Calculated properties

According to AM05, the rubidium potassium tantalum oxide Rb2KTa3O9 in #156 has an energy of formation of -2.71 eV/atom.
At the PET-OMat-S (machine-learned potential) level, the La-Ni compound La3Ni in #62 shows an energy of formation of -0.19 eV/atom. As measured, it has a formation enthalpy of -52.1 kJ/mol, or -0.135 eV/atom.
At the HSE06 level, a (100) slab of Co-Ni compound Co3Ni in #59 (thickness t = 11.9 Å) (remark: doubtful: the run may have ended in a false, metastable or unconverged electronic or spin state) shows a work function of 4.43 eV.
According to r²SCAN, the magnesium cobalt copper oxide Mg2Co3CuO6 in #6 (remark: not the ground state) has a spin polarisation near the Fermi level of -63.68 % and a largest spin moment on one atom of 2.674 μB.
According to PBEsol, the (100) surface of HfMoN2 in Pnma (13.6 Å film) has a surface energy of 3.30 J/m2.
At the r²SCAN level, a substitutional Mo impurity at the Ta site in potassium tantalum oxide KTaO3 in #221 (site fraction 1/8) shows a lattice constant a of 3.982 Å, a mean distance from the doped site to its 6 nearest neighbours of 1.965 Å and a change in volume per atom of -0.605 %.
At the r²SCAN level, a substitutional Sn impurity at the Tl site in palladium silver thallium chloride PdAgTl2Cl6 in #225 (site fraction 1/8) shows a lattice constant a of 10.01 Å, a mean distance from the doped site to its 12 nearest neighbours of 3.362 Å and a change in volume per atom of -0.072 %.
According to HSE03, Pt substituting for Ir (10-fold site) in ZrIrSn in P-62c (1 in 12) has a density of states within about 0.4 eV of the Fermi level of 0.283 states/eV per atom.
At the OFR2 level, S4 Sc5 Se1 Si1 in #12 (remark: doubtful: it includes the strain energy of another functional's geometry) shows an energy of mixing from Sc5SiSe5 and Sc5SiS5 in the C2/m structure of 0.173 meV/atom.
According to PBEsol, a substitutional Si impurity at the Ga site (site 3 of 4) in Al1 Ga4 N2 P3 in #160 (site fraction 1/12) (remark: doubtful: it relaxed to a cell whose proportions differ from the given one's by over 8%) has a substitution energy of 0.31 eV.
At the N12 level, a substitutional W impurity at the Bi site in strontium lutetium bismuth oxide Sr2LuBiO6 in #148 (site fraction 1/4) shows a calculated widest gap near the Fermi level of 1.886 eV and a calculated gap between filled and empty levels of 0.000 eV.
At the LDA level, a substitutional Au impurity at the Cu site in 3R-CuInO2 (site fraction 1/7) shows a calculated widest gap near the Fermi level of 0.230 eV and a calculated gap between filled and empty levels of 0.230 eV.
At the TPSS level, the (010) surface of PbSnSSe in P21/m (4.2 Å film) shows a calculated smallest direct gap of 1.642 eV.
At the r²SCAN level, the neutral Cu vacancy in theta-Al2Cu in #140 (24-atom host supercell, Al-rich regime) shows a defect formation energy of 0.67 eV.
According to r²SCAN+SOC, the neutral Li vacancy in lithium barium arsenide Li2BaAs2 in #139 (pure-element reservoirs, 45-atom supercell) (remark: doubtful) has a defect formation energy of 1.46 eV.
According to BEEF-vdW, a substitutional Al impurity at the Zn site (next to 4 Au and 4 Zn) in Zr-Au-Zn compound ZrAuZn2 in #216 (site fraction 1/16) (remark: doubtful: it includes the strain energy of another functional's geometry) has a substitution energy of -0.08 eV.
According to PBEsol, a neutral Cu-on-Sn antisite in Pd-Cu-Sn compound PdCuSn4 in #69 (supercell size: 24 atoms) has a density of states within about 0.4 eV of the Fermi level of 0.421 states/eV per atom.
At the PBEsol level, a (111) slab of Rh-Ni compound Rh3Ni in #221 (thickness t = 6.4 Å) shows a net moment of 0.52 μB/atom.
According to r²SCAN, a neutral Ru-on-Zn antisite (site 3 of 4) in Ru-Cu-Zn compound Ru2CuZn9 in #123 (supercell size: 48 atoms) has a density of states within about 0.4 eV of the Fermi level of 0.479 states/eV per atom.
At the optB88-vdW level, the Fe-Ir-Ga compound FeIr6Ga5 in #12 shows a density of states within about 0.4 eV of the Fermi level of 0.610 states/eV per atom, a spin polarisation near the Fermi level of -41.98 % and a largest spin moment on one atom of 3.146 μB.
According to HSE12, a (110) slab of Ti-Mo-Al compound TiMoAl4 in #74 (thickness t = 8.2 Å) has a density of states within about 0.2 eV of the Fermi level of 0.251 states/eV per atom, a spin polarisation near the Fermi level of -6.26 % and a largest spin moment on one atom of 1.343 μB.
At the PBEsol level, the (100) surface of LaPdZnGa2 in I-4m2 (8.7 Å film) shows a work function of 3.63 eV.
According to r²SCAN, the yttrium tantalum germanide YTaGe in #129 has a lattice constant a of 4.030 Å, a lattice constant c of 7.785 Å, a density of 8.998 g/cm³, a mean distance to the nearest neighbour of 2.841 Å and a shortest distance between two atoms of 2.782 Å.
At the r²SCAN level, a substitutional N impurity at the S site in titanium sulfide Ti5S4 in #87 (site fraction 1/12) shows a density of states within about 0.4 eV of the Fermi level of 0.706 states/eV per atom.
At the HSE06 level, Al substituting for Ga in Zr2InGa2 in P4/mbm (1 in 12) shows a density of states within about 0.4 eV of the Fermi level of 0.359 states/eV per atom.
According to r²SCAN+rVV10, the (110) surface of CaBiO2I in Cmcm (10.5 Å film) has a surface energy of 0.80 J/m2.
According to r²SCAN, a (110) slab of Ca-Au-Zn compound Ca5AuZn4 in #123 (thickness t = 7.6 Å) has a density of states within about 0.2 eV of the Fermi level of 0.736 states/eV per atom.
At the rev-vdW-DF2 level, the tungsten iridium oxide WIrO4 in #65 shows a density of states within about 0.2 eV of the Fermi level of 0.275 states/eV per atom.
At the PET-OMat-S (machine-learned potential) level, the Au-Al compound Au3Al2 in #62 shows an energy of formation of -0.37 eV/atom.
According to r²SCAN+rVV10, a substitutional Ru impurity at the Si site in davemaoite (CaSiO3) in #221 (site fraction 1/7) has a net spin moment of the cell of 2 μB and a largest spin moment on one atom of 1.137 μB.
At the SOGGA level, a substitutional vanadium impurity at the Sn site (site 3 of 3) in bismuth tin arsenide Bi2Sn3As6 in #8 (site fraction 1/9) shows a density of states within about 0.4 eV of the Fermi level of 0.423 states/eV per atom, a spin polarisation near the Fermi level of 23.88 %, a net spin moment of the cell of 2.543 μB and a largest spin moment on one atom of 2.139 μB.
According to MS1, a substitutional Zr impurity at the Rh site in Rh-Sn compound RhSn2 in #140 (site fraction 1/8) has a density of states within about 0.4 eV of the Fermi level of 0.421 states/eV per atom.